Simulation summary

We ran revTPSS on dititanium carbide (space group P-62m) (remark: doubtful: it includes the strain energy of another functional's geometry) and found that its heat of formation is -0.52 eV/atom.
We ran HISS on the (010) facet of CdPb3SeTe3 (space group Cm) (4.4 Å film) and found that its calculated bandgap energy is 2.42 eV.
When In substituting for Bi (next to 3 Bi and 3 Se) in SnBiSe (space group P3m1) (1 in 8) is calculated with rVV10, the substitution energy is 0.40 eV.
When AuBa2Ge3In4 (space group P-4m2) is calculated with PBEsol, the heat of formation is -0.40 eV/atom.
When a slab model of the (100) surface of MoTa4 (about 11 Å thick ({210} on the underlying cubic axes), with Nb for the outermost Ta) is calculated with r2SCAN, the DOS within ~0.2 eV of E_F is 0.971 states/eV per atom.
When manganese incorporated on the gold sublattice in blue gold (AuIn2) (1 in 8) is calculated with PBEsol (remark: doubtful: a missing or small moment may come from starting with too little spin, or none), the DOS within ~0.4 eV of E_F is 0.470 states/eV per atom.
We ran HSE06 on the (11-20) facet of BaGeIn (space group P3m1) (4.6 Å film) and found that its calculated bandgap energy is 0.00 eV.
We ran r2SCAN on a neutral platinum vacancy defect in GaPtRh6 (space group C2/m) (32-atom cell) and found that its average outward movement of the atoms coordinating the defect site is -0.059 Å and its largest host-atom relaxation distance is 0.067 Å.
We ran PET-MAD-S 1.6 (machine-learned potential) on a neutral Ag vacancy in Pd5Ag2Te (space group I4mm) (32-atom cell, from the pure elements) and found that its formation energy E_f is 1.00 eV.
We ran HISS on Ag4CdGe2S7 (space group Cc) and found that its calculated largest energy gap near the Fermi level is 2.395 eV and its calculated energy of the lowest unoccupied state relative to the highest occupied state is 2.395 eV.
We ran WC on the (100) surface of SrScSb (space group P4/nmm) (11.3 Å film) and found that its calculated bandgap energy is 0.00 eV.
When a neutral Sr-on-Ta antisite (site 1 of 2) in NaSr2Ta3O9 (space group P-3m1) (45-atom cell) is calculated with MS0 (remark: doubtful: the average over energy may be far from the value at the Fermi level itself, and can even change the other way), the DOS within ~0.4 eV of E_F is 0.134 states/eV per atom.
We ran PET-MAD-S 1.6 (machine-learned potential) on the (11-20) facet of C2PSnTa4 (space group P-6m2) (6.5 Å film) and found that its surface energy is 2.42 J m-2.
We ran PBEsol on the (11-20) facet of As2Ca2Ra (space group P-3m1) (9.7 Å film) and found that its IP is 3.57 eV.
When a neutral rhodium vacancy defect (next to 12 Rh) in CuRh3 (space group P-6m2) (36-atom cell, Cu-rich) is calculated with HSE06 (remark: doubtful: it includes the strain energy of another functional's geometry), the formation energy E_f is 1.52 eV.
We ran BLYP on Ag2AlLa8 (space group C2/m) and found that its DOS within ~0.4 eV of E_F is 1.184 states/eV per atom.
We ran mBEEF on palladium incorporated on the silver sublattice (next to 4 Ag and 8 Al) in Ag3Al5 (space group P-4m2) (1 in 12) (remark: doubtful: it includes the strain energy of another functional's geometry) and found that its substitution energy is -1.61 eV.
We ran r2SCAN+D3(BJ) on a nanosheet of ordered W0.2Mo0.8S2 (space group Cm) (2 layers) (remark: doubtful) and found that its electron affinity χ is 4.37 eV.
We ran r2SCAN+D3(BJ) on Lu substituting for Y (site 2 of 2) in CaY2ZrO6 (space group R3) (1 in 8) and found that its calculated largest energy gap near the Fermi level is 5.164 eV and its calculated energy of the lowest unoccupied state relative to the highest occupied state is 5.164 eV.
When the (100) facet of Al3As2P (space group C2) (17.8 Å film) is calculated with LDA, the IP is 5.58 eV.
When Ag substituting for Zn (9-fold site) in Pt2Zn3Sn2 (space group P63/mmc) (1 in 18) is calculated with r2SCAN, the DOS within ~0.4 eV of E_F is 0.271 states/eV per atom.
We ran PBEsol on the (11-20) facet of NaRhS2 (space group P-3m1) (7.2 Å film) and found that its electron affinity χ is 4.26 eV.
We ran MS-B86bl on a neutral C vacancy (site 3 of 3) in Zr2CN (space group P3m1) (36-atom cell, from the pure elements) (remark: doubtful: it includes the strain energy of another functional's geometry) and found that its formation energy E_f is 1.30 eV.
We ran r2SCAN on a neutral platinum vacancy defect (site 2 of 4) in Ca2MgP3Pt7 (space group I-4m2) (26-atom cell) and found that its DOS within ~0.4 eV of E_F is 0.328 states/eV per atom.